Calculated properties

Within DD-PBE0 on HSE06 geometries, N incorporated on the O sublattice in bixbyite Y₂O₃ (charge 0, spin 1/2, about C1 symmetry, nucleus: Y with 5 O at 2.24 to 2.35 Å and 1 N at 2.32 Å, 2.32 Å from the atom with the most spin) (remark: the isotropic part lacks core polarization) is found to have an isotropic ⁸⁹Y hyperfine coupling a of 6.64 MHz and an axial ⁸⁹Y hyperfine coupling b (A∥ = a + 2b) of -0.41 MHz.